DFT results

At the LDA level, Ce₂ZrSe₆ (cerium zirconium selenide) (P3̄m1) shows a lowest ω_opt(Γ) (< 0 if imaginary) of 29.51 cm^-1. According to MACE-MPA-0 (machine-learned potential), Cd2Cu3S3Se2 (R3m) has a lowest ω_opt(Γ) (< 0 if imaginary) of 28.14 cm^-1. According to MACE-MPA-0+D3(BJ) (machine-learned potential), NaLaTe₂ (sodium lanthanum telluride) (R3̄m) has a lowest ω_opt(Γ) (< 0 if imaginary) of 88.84 cm^-1. At the Stillinger-Weber (force field) level, a sheet of W2Se3S shows a lowest ω_opt(Γ) (< 0 if imaginary) of 119.8 cm^-1. According to Stillinger-Weber (force field), ordered HgS₀.₅Te₀.₅ (P3m1) has a lowest ω_opt(Γ) (< 0 if imaginary) of 45.10 cm^-1. According to EAM (force field), the Co-Cu compound Co₂Cu (I4/mmm) has a lowest ω_opt(Γ) (< 0 if imaginary) of 161.1 cm^-1. At the MACE-MPA-0 (machine-learned potential) level, CHfOSr (P3m1) shows a lowest ω_opt(Γ) (< 0 if imaginary) of 90.87 cm^-1. According to PET-OMat-S (machine-learned potential), ordered Sc₀.₈Al₀.₂N (C2/m) has a lowest ω_opt(Γ) (< 0 if imaginary) of 184.8 cm^-1.